DFT results

When Al₂V₃SiO₈ in Amm2 is calculated with r2SCAN+U, the ΔHf is -2.78 eV/atom.

When BiOsO₄ in P2₁/c is calculated with HSE06, the ΔHf is -1.04 eV/atom.

When ZnNiFeGaO₅ in P3m1 is calculated with r2SCAN+U, the crystallographic density Dx is 5.78 g/cc and the formation energy with respect to competing phases is 119 meV atom⁻¹.

When InTiF₄ in Cmcm is calculated with r2SCAN+U, the ΔHf is -3.05 eV/atom.

When K₃TiTe₃ in Cmce is calculated with a test of r2SCAN+rVV10's magnetic order (no splitting calculated) (remark: not an altermagnet), the HSE06 mean altermagnetic band splitting is 0.000 eV.

When Tl₅Si₂ in P2/m (NM calculation) is calculated with r2SCAN, the ΔHf is 0.10 eV/atom.

We ran r2SCAN on ZrOs3 in Pm-3m and found that its atomic volume is 15.6 Å³ per atom.

We ran an optimally tuned hybrid (PBE-based, with a spin-orbit correction) on K2LiSb3O9 in P-3 and found that its computed Eg^dir − Eg (optimally tuned hybrid) is 0.12 eV.

We ran r2SCAN+rVV10 on CrVTe4 in P-6m2 and found that its ΔHf is -0.32 eV/atom.

When Zr2GeO2 in P-1 is calculated with r2SCAN, the atomic volume is 15.7 Å³ per atom.

When HfSn₃O₅ in P2₁/c is calculated with r2SCAN+rVV10, the cohesion energy is 5.68 eV/atom.

We ran r2SCAN on Hf4W14Bi in P4/mmm (no spin) and found that its crystallographic density Dx is 16.49 g/cc, its cohesion energy is 7.31 eV/atom and its electronic density of states at the Fermi level N(EF) is 0.40 per eV per atom.